The reaction OH* + aniline → NHPh* + H2O on β-Si3N4(0001) with 6.0 OH and 6.0 NH per nm² (1.50 nm² cell, gas at 10 Pa) was studied in transition-state theory on ωB97M-V//r²SCAN+rVV10 (remark: not checked against measurements; the slab has a lower form), where its Arrhenius activation energy for product desorption into the gas phase at 250 °C equals 0.37 eV and its lg(k_des/s⁻¹) for gaseous product desorption, T = 250 °C equals 11.6.
An O atom (bonded to 2 Ga and 2 Zn; 3.36 Å from the defect) at interstitial H (charge -1; as a hydroxyl; nearest metals Ga at 2.3 Å, Zn at 2.8 Å, Ga at 3.0 Å, Ga at 3.1 Å and Ga at 3.1 Å) in amorphous Ga-Zn-O with Ga:Zn = 5:1 was studied in r2SCAN (remark: not checked against measurements; a learned potential made the glass; metals trap two of the electrons, and in HSE06 such forms are almost never as stable as charge +1; without the cell's charged background, about 0.2 eV higher per unit of positive charge; with the core hole its sign may differ), where its initial-state O 1s binding energy relative to the average for oxygen in the defect-free film equals -0.11 eV and its O 1s binding energy shift in the initial-state approximation, relative to the same atom without the defect equals -0.20 eV.
Within HSE06 on r²SCAN+rVV10 geometries, an O vacancy at the 180° domain boundary on the (010) plane in polar Pca2₁ HfO2 (with the tetragonal pattern reversed and the polar layers in register, which is locally Pbca, at +1% biaxial strain across the polar axis, charge 0, defect at (0.25, 0.25, 0.25) of the non-polar parent's cell, 4-fold O site, one defect per 53 Å² of wall, wall moving with oxygen crossing the cation plane) (remark: not checked against measurements) is found to have an Ea for the wall step through the defect, easier direction of 1.008 eV, a barrier to the wall stepping through the defect in the less favorable direction of 1.011 eV, an overall activation energy for the domain wall to cross the defect, easier direction of 1.008 eV, a largest overall uphill energy for the domain wall to get past the defect, harder of the two directions of 1.012 eV and a domain-wall motion barrier without the defect, for the same wall area of 0.973 eV.
The reaction Ta-O + H2O → Ta-OH + H-O of one molecule with one Ta-O bond in amorphous Ta2O5 (at one 1.92 Å bond picked for a low product, with the attacked Ta bonded to 6 O, and the leaving O to 2 Ta at an angle of 143° to the bond) was studied in PBE0-D3(BJ) on r²SCAN+rVV10 geometries (remark: a learned potential made the glass), where its calculated Γ-point band gap of the cell before the molecule is introduced equals 5.48 eV and its calculated Γ-point electronic gap of the cell in the initial state (molecule in place, not yet reacted) equals 5.51 eV.